DFT results

Compound & Space group & Functional & Result \\
\hline
AgScF$_{4}$ & P2$_{1}$/c, no. 14 & r2SCAN+rVV10 & density 4.57 g/cm³; energy above competing phases 33 meV/atom; cohesive energy 5.05 eV/atom \\
LiBaAuBiP & P4/nmm, no. 129 & DFT-PBE & density 7.71 g/cm³; energy above competing phases 15 meV/atom; cohesive energy 3.22 eV/atom; states at Fermi level 0.19 per eV per atom \\
Sr$_{2}$BiNbO$_{6}$ & Pc, no. 7 & DFT-HSE06 & calculated band gap 3.72 eV \\
Ba$_{3}$Zr$_{2}$Te$_{3}$S$_{4}$ & I4/mmm, no. 139 & r2SCAN+rVV10 & formation energy -1.97 eV/atom \\
BaMnSbF & P4/nmm & DFT-r2SCAN & density 5.60 g/cm³; energy above competing phases -51 meV/atom; cohesive energy 4.26 eV/atom \\
Ru$_{2}$GaAl$_{2}$ & I4/mmm, no. 139 & DFT-PBEsol & phonon-limited resistivity at 300 K 11.0 μΩ cm \\
Tl$_{2}$SrO$_{2}$ & R$\bar{3}$m, no. 166 & r2SCAN+rVV10 & density 8.56 g/cm³; energy above competing phases -32 meV/atom; cohesive energy 4.13 eV/atom \\
KAcO$_{2}$ & R$\bar{3}$m, no. 166 & DFT-HSE06 & volume 20.2 Å³/atom \\